Simulation summary

WC gives the (100) surface of C54 titanium digermanide (Fddd, No. 70) (11.2 Å thick film) a work function of 4.1 eV. HSE predicts that Br substituting for Te in a sheet of MoSTe (1 in 12) (remark: doubtful) has an ionization energy of 5.0 eV. PET-OMAD-S (machine-learned potential) predicts that Nb substituting for Hf (site 2 of 2) in WHfO4 (Pmmm) (1 in 6) (remark: doubtful: the cells may differ in a second way, such as a distortion that only some of them made, so their differences needn't come from the stated change) has a substitution energy of 2.2 eV. rigid-ion Morse (force field) predicts that Ba2SrZr3O9 (P-3m1) has a bulk modulus of 181 GPa. GGA-PBE gives a neutral Nb monovacancy in HfTi$_{2}$NbN$_{4}$ (P3m1, No. 156) (32-atom supercell) a mean outward shift of the defect site's first shell of neighbours of 0.070 Å and a largest shift of a host atom of 0.092 Å. SevenNet-l3i5 (machine-learned potential) gives the (110) surface of β1-NiZn (9.6 Å thick film) a surface energy of 1.4 J/m2. r²SCAN gives neutral interstitial Li in LiBiO$_{3}$ (lithium bismuthate) (R-3, No. 148) (40-atom supercell) (remark: doubtful: a label or description may not fit the structure that was computed) a largest shift of a host atom of 1.865 Å. Measurements on NaSbSe2 (Fm-3m) find a band gap of 1.3 eV (298 K, approximate). PBE0@PBE gives NaSbSe$_{2}$ (C2/m, No. 12) a calculated band gap of 1.8 eV.